{"compound": "wolframite InTaO4", "space_group": "P2/c", "system": "interstitial H", "method": "r²SCAN with HSE06 band edges", "(+/0) charge transition level above the VBM [eV]": 4.58, "donor ionization energy (+/0) [eV]": 0.72}